Calculated properties

According to DFT-r2SCAN, ZnSbP in P4₁2₁2, no. 92 has a bulk modulus B of 58 GPa. According to r2SCAN+rVV10 with HSE06 band edges, Ta(110) on LaAlO3(11−20) (rhombohedral perovskite structure) has a barrier height Φ_Bn of 1.15 eV. According to r2SCAN+rVV10, Immm Sr2PdO3(001) on R-3c Al2O3(0001) has an interfacial work of separation of 2.28 J/m^2, a closest atomic contact across the interface of 1.79 Å and an interface dipole barrier of -2.54 eV. According to r2SCAN+rVV10 with HSE06 band edges, a Ge₂ON₂(010) (Cmc2₁)/TeO₃(101̄1) (R3̄c) junction has a valence band offset (film relative to the substrate) of 0.699 eV and a conduction band offset (film relative to the substrate) of 2.01 eV.